First-principles data

Within MACE-MPA-0 (machine-learned potential), Y6As2P3Te (C2/m) is found to have an arithmetic mean of the Voigt and Reuss shear moduli of 54.53 GPa, a modulus of elasticity (Hill average) of 133.5 GPa, a Poisson's ratio (Voigt–Reuss–Hill average) of 0.224, a speed of sound (longitudinal, polycrystalline) of 5.478 km s⁻¹, a transverse wave speed cT in a polycrystalline solid of 3.268 km s⁻¹ and a ΘD (elastic) of 370.8 K. Within PET-MAD-S 1.6+D3(BJ) (machine-learned potential), the sodium bismuth sulfide NaBiS2 (Cmmm) is found to have an arithmetic mean of the Voigt and Reuss shear moduli of 28.63 GPa, a modulus of elasticity (Hill average) of 71.53 GPa, a maximum phonon frequency at Γ (simulation cell) of 269.2 cm-1, an energy relative to the I41/amd ordering of -11.77 meV/atom, a Poisson's ratio (Voigt–Reuss–Hill average) of 0.249 and a speed of sound (longitudinal, polycrystalline) of 4.032 km s⁻¹. In7PBi4Sb2 (R3m) was studied in SevenNet-l3i5 (machine-learned potential), where its arithmetic mean of the Voigt and Reuss shear moduli equals 10.84 GPa, its modulus of elasticity (Hill average) equals 29.76 GPa, its c11 equals 52.74 GPa, its c12 equals 32.54 GPa, its c13 equals 29.85 GPa and its c33 equals 61.88 GPa. Within DFT-LDA, the Ba-Sr-Hg-Sn compound BaSrHgSn (F-43m) is found to have an arithmetic mean of the Voigt and Reuss shear moduli of 22.17 GPa, a modulus of elasticity (Hill average) of 55.32 GPa, a c11 of 60.47 GPa, a c12 of 24.56 GPa, a c44 of 25.53 GPa and a Poisson's ratio (Voigt–Reuss–Hill average) of 0.248. the calcium nickel bromide CaNiBr6 (R-3) was studied in PBEsol+U, where its arithmetic mean of the Voigt and Reuss shear moduli equals 11.28 GPa, its modulus of elasticity (Hill average) equals 30.97 GPa, its c11 equals 56.17 GPa, its c12 equals 30.27 GPa and its c13 equals 32.36 GPa. the bismuth oxide BiO2 (C2/c) was studied in DFT-LDA, where its arithmetic mean of the Voigt and Reuss shear moduli equals 53.73 GPa, its modulus of elasticity (Hill average) equals 140.9 GPa, its Poisson's ratio (Voigt–Reuss–Hill average) equals 0.311, its speed of sound (longitudinal, polycrystalline) equals 4.537 km s⁻¹ and its transverse wave speed cT in a polycrystalline solid equals 2.374 km s⁻¹. Within SevenNet-l3i5 (machine-learned potential), CrPdAu6 (C2/m) is found to have an arithmetic mean of the Voigt and Reuss shear moduli of 20.46 GPa, a modulus of elasticity (Hill average) of 58.52 GPa, a Poisson's ratio (Voigt–Reuss–Hill average) of 0.430, a speed of sound (longitudinal, polycrystalline) of 3.219 km s⁻¹, a transverse wave speed cT in a polycrystalline solid of 1.129 km s⁻¹ and a ΘD (elastic) of 147.6 K. the vanadium cobalt iridium silicide V2CoIrSi2 (P-4m2) was studied in SevenNet-0 (machine-learned potential), where its arithmetic mean of the Voigt and Reuss shear moduli equals 30.21 GPa, its modulus of elasticity (Hill average) equals 85.86 GPa, its c11 equals 203.2 GPa, its c12 equals 172.7 GPa, its c13 equals 164.2 GPa and its c33 equals 230.0 GPa. Within PET-OMat-S (machine-learned potential), Ti2Si2CrC5 (P3m1) is found to have an arithmetic mean of the Voigt and Reuss shear moduli of 69.76 GPa, a modulus of elasticity (Hill average) of 184.2 GPa, a c11 of 306.8 GPa, a c12 of 112.1 GPa, a c13 of 105.6 GPa and a c33 of 278.7 GPa. Within MACE-MPA-0 (machine-learned potential), the Fe-Co-Ni compound FeCo3Ni3 (Cm) is found to have an arithmetic mean of the Voigt and Reuss shear moduli of 96.94 GPa, a modulus of elasticity (Hill average) of 249.8 GPa, a Poisson's ratio (Voigt–Reuss–Hill average) of 0.288, a speed of sound (longitudinal, polycrystalline) of 6.101 km s⁻¹, a transverse wave speed cT in a polycrystalline solid of 3.328 km s⁻¹ and a ΘD (elastic) of 495.7 K. Within PET-MAD-S 1.6 (machine-learned potential), BaIrPb (P4/nmm) is found to have an arithmetic mean of the Voigt and Reuss shear moduli of 13.08 GPa, a modulus of elasticity (Hill average) of 34.33 GPa, a c11 of 71.63 GPa, a c12 of 10.62 GPa, a c13 of 20.45 GPa and a c33 of 37.16 GPa. Within SevenNet-l3i5 (machine-learned potential), the Y-Ir-Zn compound Y2IrZn (P4/mmm) is found to have an arithmetic mean of the Voigt and Reuss shear moduli of 23.26 GPa, a modulus of elasticity (Hill average) of 63.86 GPa, a c11 of 110.0 GPa, a c12 of 75.58 GPa, a c13 of 68.42 GPa and a c33 of 108.2 GPa. BaAsP2 (P-1) was studied in PET-OMAD-S (machine-learned potential), where its arithmetic mean of the Voigt and Reuss shear moduli equals 23.94 GPa, its modulus of elasticity (Hill average) equals 60.54 GPa, its Poisson's ratio (Voigt–Reuss–Hill average) equals 0.265, its speed of sound (longitudinal, polycrystalline) equals 4.052 km s⁻¹, its transverse wave speed cT in a polycrystalline solid equals 2.293 km s⁻¹ and its ΘD (elastic) equals 259.6 K. Within PET-OMat-S (machine-learned potential), the Sc-V-Ru compound Sc3VRu4 (R-3m) is found to have an arithmetic mean of the Voigt and Reuss shear moduli of 64.82 GPa, a modulus of elasticity (Hill average) of 171.2 GPa, a c11 of 238.3 GPa, a c12 of 110.3 GPa, a c13 of 125.4 GPa and a c33 of 231.8 GPa. Within PET-OMat-S (machine-learned potential), Mg2Sc2Li (I4/mmm) is found to have an arithmetic mean of the Voigt and Reuss shear moduli of 22.79 GPa, a modulus of elasticity (Hill average) of 57.28 GPa, a c11 of 56.79 GPa, a c12 of 26.18 GPa, a c13 of 34.18 GPa and a c33 of 50.16 GPa. Within SevenNet-l3i5 (machine-learned potential), the indium gallium aluminum antimonide In3GaAl2Sb6 (C222) is found to have an arithmetic mean of the Voigt and Reuss shear moduli of 14.79 GPa, a modulus of elasticity (Hill average) of 39.23 GPa, a Poisson's ratio (Voigt–Reuss–Hill average) of 0.326, a calculated Vickers hardness (empirical relation) of 2.233 GPa, a speed of sound (longitudinal, polycrystalline) of 3.386 km s⁻¹ and a transverse wave speed cT in a polycrystalline solid of 1.720 km s⁻¹.